DFT results

hafnium (No. 225) by PBEsol => electrons' mean free path at 300 K 2.366 nm
AlB2-type TaB2 (P6/mmm) by PBEsol => electrons' mean free path at 300 K 6.641 nm
BaLi (Pm-3m) by PBEsol => electrons' mean free path at 300 K 3.581 nm
AuCu3-type ScIn3 (Pm-3m) by r2SCAN => electrons' mean free path at 300 K 8.465 nm